First-principles data

r²SCAN+rVV10 predicts that a free-standing (100) film of 6 cation layers cut from β (C2/m) Ga2O3 (indexed on a 12.2 × 3.0 × 5.8 Å cell, 2×1 cell, with 2 H2O taken up on each face per 35 Å² cell) (remark: not checked against measurements) has a surface stress along the cell's 6.08 Å edge (positive if tensile) of 0.75 N/m, a surface stress perpendicular to the cell's 6.08 Å edge (positive if tensile) of 1.05 N/m and a magnitude of the shear surface stress along the cell's 6.08 Å edge of 0.12 N/m. ωB97X-D3(BJ) gives gaseous Ge(allyl)Cl3⁻ (doublet, anion of: (allyl)trichlorogermane) a Hirshfeld charge on the Ge atom of 0.24 e, a Hirshfeld charge on the allyl ligand of -0.24 e, a least positive Hirshfeld charge on one Cl atom of -0.37 e, a most positive Hirshfeld charge on one Cl atom of -0.28 e, a Hirshfeld spin population on the Ge atom of 0.47 and a Hirshfeld spin population on the allyl ligand of 0.07. r²SCAN ΔSCF gives the Si–vacancy complex (SiB–VN) in cubic BN (boron nitride) [F-43m] (charge +2, atom: N with 3 B at 1.56 to 1.59 Å and 1 Si at 1.74 Å, 1.7 Å from the defect) (remark: such values missed their lab check) a core-level N 1s binding-energy shift (relative to the perfect crystal) of 1.25 eV, an initial-state part of the N 1s shift (relative to the perfect crystal) of 1.36 eV and a final-state (screening) part of the N 1s shift (relative to the perfect crystal) of -0.11 eV. ωB97X-D3(BJ) predicts that gaseous IrCl(CO)⁻ (doublet, anion of: carbonylchloroiridium) has a Hirshfeld charge on the Ir atom of -0.23 e, a Hirshfeld charge on the Cl atom of -0.45 e, a Hirshfeld charge on the carbonyl ligand of -0.32 e, a Hirshfeld spin population on the Ir atom of 1.05, a Hirshfeld spin population on the Cl atom of 0.01 and a Hirshfeld spin population on the carbonyl ligand of -0.06.